Relaxed structures from a DFT study of As on Si's site next to Cl on C's site in SiC (P63mc); 4H polytype

They can include metastable forms, forms that only their symmetry keeps from distorting, and reference structures, such as a clean host or a free molecule. Many lattices were held, and may come from another functional. Learned potentials proposed many of the starting structures, and made any amorphous part.

A supercell with the defect (1 As, 47 C, 1 Cl and 47 Si atoms, charge +1, net moment 1 μB), relaxed in r2SCAN:
96
Lattice="9.2337 5.3311 0 -9.2337 5.3311 0 0 5.3311 10.0772" pbc="T T T"
Si 1.546 2.67 0.015
Si -6.118 5.32 0.007
Si 3.041 5.321 0.008
Si -3.071 5.357 0.017
Si -0.005 5.357 0.017
Si -4.646 7.973 0.004
Si -1.539 7.988 0.016
Si 1.57 7.975 0.004
Si 4.61 8 0.015
Si 5.887 5.173 0.116
Si 0.267 10.507 0.116
Si -1.537 3.185 0.189
C -1.54 2.656 1.936
C 1.538 2.662 1.891
C -6.154 5.329 1.889
C -3.095 5.344 1.9
C 0.015 5.345 1.9
C 3.076 5.328 1.889
C 6.134 5.32 1.916
C -4.632 7.997 1.883
C -1.539 7.996 1.892
C 1.553 7.998 1.883
C 4.617 7.992 1.89
C 0.022 10.65 1.916
Si 0.011 1.78 2.534
Si -4.621 4.442 2.521
Si 1.544 4.442 2.521
Si -1.54 4.465 2.512
Si -6.157 7.101 2.528
Si -3.097 7.115 2.516
Si 0.019 7.116 2.518
Si 3.079 7.101 2.527
Si 6.146 7.111 2.534
Si -1.538 9.767 2.521
Si 4.587 4.424 2.551
Si 1.57 9.756 2.552
C -1.538 4.423 4.392
C 1.555 4.43 4.395
C -6.157 7.101 4.418
C -3.105 7.126 4.386
C 0.027 7.126 4.389
C 3.079 7.102 4.417
C 6.151 7.106 4.418
C -4.621 9.771 4.428
C -1.538 9.795 4.39
C 1.544 9.771 4.429
C 4.602 9.76 4.394
C 0.005 12.438 4.418
Si -3.086 5.33 4.983
Si 0.008 5.33 4.983
Si 3.074 5.329 5.038
Si -7.692 7.997 5.035
Si -4.624 7.994 5.034
Si -1.539 8.004 4.987
Si 1.545 7.994 5.035
Si 4.614 7.996 5.034
Si 7.695 7.999 5.025
Si -3.078 10.664 5.034
Si 0.001 10.665 5.035
Si 3.082 10.66 5.038
As -1.541 6.226 6.755
C 0.114 5.268 6.903
C -4.614 7.992 6.931
C 1.535 7.992 6.931
C 4.607 7.99 6.925
C -1.538 8.136 6.905
C 6.04 10.597 6.902
C -6.146 10.657 6.927
C -3.079 10.675 6.922
C 0.001 10.675 6.923
C 3.068 10.658 6.927
C -1.54 13.338 6.927
C 1.548 13.323 6.926
Si -4.617 11.552 7.548
Si 1.537 11.553 7.549
Si 1.568 6.22 7.557
Si -6.154 8.885 7.554
Si -3.098 8.913 7.559
Si 0.019 8.914 7.56
Si 3.074 8.886 7.555
Si 6.139 8.86 7.555
Si -1.54 11.558 7.552
Si 4.585 11.552 7.557
Si 0.014 14.194 7.555
C -3.124 8.908 9.442
C 0.047 8.91 9.442
C 3.07 8.885 9.45
C -4.616 11.555 9.446
C -1.539 11.571 9.444
C 1.537 11.557 9.447
Cl -1.541 6.224 9.499
C 1.564 6.223 9.457
C -6.15 8.885 9.45
C 6.144 8.857 9.457
C 4.591 11.555 9.456
C 0.011 14.191 9.457

A supercell with the defect (1 As, 47 C, 1 Cl and 47 Si atoms, charge +1, net moment 1 μB), relaxed in HSE06:
96
Lattice="9.2337 5.3311 0 -9.2337 5.3311 0 0 5.3311 10.0772" pbc="T T T"
Si 1.546 2.671 0.015
Si -6.119 5.32 0.006
Si 3.042 5.321 0.007
Si -3.076 5.36 0.015
Si 0 5.361 0.015
Si -4.647 7.974 0.003
Si -1.539 7.987 0.016
Si 1.571 7.976 0.004
Si 4.61 8.001 0.015
Si 5.881 5.169 0.119
Si 0.272 10.504 0.119
Si -1.537 3.167 0.181
C -1.54 2.661 1.934
C 1.538 2.662 1.891
C -6.154 5.329 1.889
C -3.092 5.342 1.899
C 0.012 5.343 1.899
C 3.076 5.328 1.889
C 6.133 5.32 1.918
C -4.632 7.997 1.883
C -1.539 7.996 1.893
C 1.552 7.998 1.883
C 4.616 7.992 1.89
C 0.022 10.651 1.918
Si 0.01 1.78 2.533
Si -4.621 4.442 2.519
Si 1.544 4.442 2.52
Si -1.54 4.465 2.519
Si -6.157 7.101 2.528
Si -3.096 7.114 2.516
Si 0.018 7.115 2.519
Si 3.078 7.101 2.527
Si 6.146 7.111 2.534
Si -1.538 9.769 2.521
Si 4.586 4.424 2.551
Si 1.57 9.756 2.552
C -1.538 4.423 4.396
C 1.555 4.43 4.394
C -6.157 7.101 4.418
C -3.104 7.125 4.388
C 0.027 7.125 4.391
C 3.079 7.101 4.417
C 6.151 7.107 4.418
C -4.621 9.77 4.428
C -1.538 9.796 4.389
C 1.544 9.771 4.429
C 4.601 9.76 4.393
C 0.005 12.438 4.418
Si -3.089 5.329 4.983
Si 0.011 5.329 4.983
Si 3.074 5.329 5.037
Si -7.692 7.997 5.034
Si -4.624 7.994 5.034
Si -1.539 8.007 4.985
Si 1.545 7.994 5.035
Si 4.613 7.996 5.033
Si 7.695 7.998 5.026
Si -3.078 10.664 5.034
Si 0.001 10.665 5.034
Si 3.082 10.66 5.038
As -1.541 6.226 6.754
C 0.11 5.27 6.903
C -4.613 7.992 6.931
C 1.535 7.992 6.932
C 4.606 7.991 6.925
C -1.538 8.132 6.905
C 6.043 10.599 6.903
C -6.147 10.658 6.927
C -3.079 10.675 6.922
C 0.001 10.676 6.923
C 3.068 10.658 6.927
C -1.539 13.338 6.928
C 1.548 13.324 6.926
Si -4.618 11.553 7.548
Si 1.538 11.554 7.548
Si 1.567 6.221 7.557
Si -6.154 8.886 7.554
Si -3.097 8.914 7.558
Si 0.019 8.915 7.559
Si 3.074 8.886 7.554
Si 6.139 8.861 7.555
Si -1.54 11.557 7.553
Si 4.586 11.552 7.557
Si 0.014 14.194 7.555
C -6.149 8.886 9.45
C -3.121 8.91 9.445
C 0.045 8.913 9.444
C 3.07 8.886 9.45
C -4.618 11.556 9.445
C -1.539 11.567 9.446
C 1.539 11.559 9.446
Cl -1.542 6.219 9.504
C 1.564 6.224 9.456
C 6.144 8.855 9.456
C 4.591 11.556 9.456
C 0.011 14.189 9.456

A supercell with the defect (1 As, 47 C, 1 Cl and 47 Si atoms, charge +1, net moment 1 μB), relaxed in PBEsol:
96
Lattice="9.2337 5.3311 0 -9.2337 5.3311 0 0 5.3311 10.0772" pbc="T T T"
Si 1.55 2.674 0.017
Si -6.124 5.32 0.009
Si 3.048 5.322 0.011
Si -3.084 5.367 0.012
Si 0.008 5.366 0.012
Si -4.646 7.981 0.006
Si -1.54 7.987 0.018
Si 1.571 7.982 0.005
Si 4.606 8.004 0.016
Si -1.535 3.046 0.135
Si 5.834 5.144 0.137
Si 0.308 10.489 0.133
C -1.54 2.672 1.92
C 1.541 2.664 1.893
C -6.153 5.333 1.89
C -3.085 5.34 1.895
C 0.005 5.341 1.895
C 3.073 5.333 1.892
C 6.138 5.328 1.926
C -4.631 7.997 1.884
C -1.54 7.999 1.895
C 1.549 7.997 1.884
C 4.615 7.994 1.891
C 0.017 10.658 1.925
Si 0.011 1.783 2.533
Si -4.621 4.443 2.517
Si 1.544 4.444 2.518
Si 4.587 4.428 2.545
Si -1.54 4.468 2.53
Si -6.154 7.102 2.531
Si -3.095 7.116 2.516
Si 0.016 7.117 2.519
Si 3.076 7.102 2.528
Si 6.145 7.115 2.535
Si -1.537 9.776 2.521
Si 1.569 9.758 2.547
C -1.538 4.424 4.401
C 1.557 4.43 4.393
C -6.157 7.102 4.42
C -3.102 7.124 4.39
C 0.025 7.124 4.393
C 3.079 7.103 4.418
C 6.153 7.109 4.417
C -4.62 9.771 4.427
C -1.537 9.798 4.391
C 1.544 9.772 4.428
C 4.6 9.76 4.392
C 0.004 12.441 4.417
Si -3.094 5.328 4.983
Si 0.017 5.328 4.984
Si 3.076 5.331 5.036
Si -7.691 7.997 5.034
Si -4.623 7.996 5.035
Si -1.539 8.012 4.984
Si 1.545 7.996 5.036
Si 4.613 7.997 5.034
Si 7.695 7.996 5.03
Si -3.079 10.666 5.032
Si 0.002 10.666 5.033
Si 3.081 10.662 5.037
As -1.542 6.225 6.757
C 0.116 5.267 6.905
C -4.612 7.995 6.933
C 1.534 7.995 6.933
C 4.606 7.991 6.924
C -1.537 8.138 6.908
C 6.038 10.596 6.906
C -6.147 10.659 6.925
C -3.08 10.677 6.922
C 0.002 10.678 6.922
C 3.068 10.659 6.925
C -1.539 13.336 6.929
C 1.549 13.324 6.925
Si -4.619 11.554 7.546
Si 1.538 11.555 7.547
Si 1.57 6.224 7.558
Si -6.155 8.888 7.553
Si -3.098 8.918 7.559
Si 0.02 8.919 7.559
Si 3.075 8.888 7.555
Si 6.139 8.858 7.557
Si -1.54 11.555 7.554
Si 4.583 11.555 7.558
Si 0.014 14.192 7.556
C -6.149 8.888 9.447
C 3.07 8.888 9.448
C -4.62 11.556 9.445
C 1.538 11.558 9.445
Cl -1.544 6.224 9.489
C 1.571 6.234 9.452
C 6.15 8.848 9.451
C -3.11 8.911 9.453
C 0.035 8.915 9.452
C -1.539 11.559 9.451
C 4.584 11.568 9.452
C 0.005 14.187 9.453

A supercell with the defect (1 As, 47 C, 1 Cl and 47 Si atoms, charge +1, net moment 1 μB), relaxed in RPBE:
96
Lattice="9.2337 5.3311 0 -9.2337 5.3311 0 0 5.3311 10.0772" pbc="T T T"
Si 1.55 2.673 0.017
Si -6.124 5.32 0.009
Si 3.048 5.322 0.011
Si -3.083 5.366 0.012
Si 0.007 5.365 0.012
Si -4.645 7.981 0.006
Si -1.539 7.987 0.018
Si 1.571 7.982 0.005
Si 4.606 8.004 0.016
Si -1.535 3.054 0.137
Si 5.83 5.141 0.138
Si 0.309 10.488 0.133
C -1.54 2.671 1.921
C 1.54 2.664 1.893
C -6.153 5.333 1.89
C -3.086 5.34 1.895
C 0.006 5.341 1.895
C 3.073 5.333 1.892
C 6.139 5.328 1.927
C -4.631 7.996 1.885
C -1.539 7.999 1.895
C 1.55 7.997 1.884
C 4.615 7.994 1.891
C 0.017 10.658 1.925
Si 0.011 1.782 2.533
Si -4.621 4.443 2.518
Si 1.544 4.444 2.519
Si 4.587 4.428 2.544
Si -1.54 4.468 2.528
Si -6.154 7.102 2.531
Si -3.095 7.116 2.515
Si 0.017 7.117 2.519
Si 3.076 7.102 2.529
Si 6.145 7.115 2.535
Si -1.537 9.775 2.522
Si 1.569 9.758 2.547
C -1.538 4.422 4.398
C 1.556 4.43 4.394
C -6.158 7.103 4.419
C -3.103 7.125 4.388
C 0.026 7.125 4.392
C 3.079 7.103 4.418
C 6.152 7.109 4.418
C -4.621 9.771 4.426
C -1.537 9.797 4.392
C 1.544 9.772 4.428
C 4.6 9.76 4.392
C 0.004 12.441 4.417
Si -3.093 5.329 4.984
Si 0.015 5.329 4.984
Si 3.076 5.331 5.036
Si -7.692 7.997 5.034
Si -4.623 7.996 5.034
Si -1.539 8.01 4.984
Si 1.545 7.996 5.035
Si 4.613 7.997 5.034
Si 7.695 7.996 5.029
Si -3.079 10.665 5.032
Si 0.002 10.666 5.033
Si 3.081 10.662 5.037
As -1.541 6.225 6.758
C 0.121 5.265 6.906
C -4.612 7.995 6.932
C 1.534 7.995 6.932
C 4.605 7.991 6.924
C -1.537 8.143 6.909
C 6.033 10.593 6.906
C -6.145 10.659 6.925
C -3.08 10.678 6.922
C 0.002 10.679 6.922
C 3.067 10.659 6.925
C -1.539 13.336 6.928
C 1.55 13.323 6.925
Si -4.619 11.554 7.547
Si 1.538 11.555 7.548
Si 1.572 6.224 7.558
Si -6.154 8.888 7.553
Si -3.098 8.919 7.558
Si 0.021 8.92 7.559
Si 3.075 8.888 7.554
Si 6.138 8.857 7.556
Si -1.54 11.556 7.554
Si 4.582 11.555 7.558
Si 0.015 14.191 7.556
C -6.149 8.888 9.447
C 3.07 8.888 9.447
C -4.619 11.556 9.445
C 1.538 11.558 9.445
Cl -1.543 6.223 9.493
C 1.571 6.235 9.452
C 6.151 8.848 9.451
C -3.111 8.911 9.451
C 0.036 8.914 9.451
C -1.539 11.56 9.45
C 4.584 11.569 9.452
C 0.005 14.186 9.453
